DFT results

Rb<sub>2</sub>KCrO<sub>4</sub> (No. 12); r2SCAN+U (remark: the magnetic order is undecided); maximum local magnetic moment: 0.76 μ_B; saturation magnetisation μ_0M_s: 0.08 T; FM stabilisation energy against the most favourable competing order: 0.0 meV per magnetic atom
CoTiAs<sub>2</sub>O<sub>6</sub> (No. 122); HSE; maximum local magnetic moment: 2.57 μ_B; saturation magnetisation μ_0M_s: 0.00 T; FM stabilisation energy against the most favourable competing order: -6 meV per magnetic atom
La2Cr2N3F3 (Pmc21); r2SCAN+rVV10; maximum local magnetic moment: 2.01 μ_B; saturation magnetisation μ_0M_s: 0.00 T; FM stabilisation energy against the most favourable competing order: -135 meV per magnetic atom
AgCoF<sub>5</sub> (No. 15); r2SCAN+U; maximum local magnetic moment: 3.06 μ_B; saturation magnetisation μ_0M_s: 0.00 T; FM stabilisation energy against the most favourable competing order: -26 meV per magnetic atom
Be<sub>4</sub>CrO<sub>5</sub> (No. 131); PBE+U; maximum local magnetic moment: 2.83 μ_B; saturation magnetisation μ_0M_s: 0.00 T; FM stabilisation energy against the most favourable competing order: -457 meV per magnetic atom
K2Ti2Sb2O (I4/mmm); r²SCAN; maximum local magnetic moment: 0.59 μ_B; saturation magnetisation μ_0M_s: 0.00 T; magnitude of the spin polarization at the Fermi level: 0.0 %; FM stabilisation energy against the most favourable competing order: -18 meV per magnetic atom
Rb<sub>2</sub>ZnCrF<sub>6</sub> (No. 123); HSE; maximum local magnetic moment: 3.21 μ_B; saturation magnetisation μ_0M_s: 0.00 T; FM stabilisation energy against the most favourable competing order: -5 meV per magnetic atom
Y5Bi3 (I4/mmm); r2SCAN+rVV10 (remark: the magnetic order is undecided); maximum local magnetic moment: 0.30 μ_B; saturation magnetisation μ_0M_s: 0.05 T; magnitude of the spin polarization at the Fermi level: 27 %; FM stabilisation energy against the most favourable competing order: 0.0 meV per magnetic atom